DFT results

[r2SCAN+rVV10, averaged at 300 K] Sn3(SO4)2(SeO4)4 (P21/c): mean hole effective mass mh* = 22.43 m_e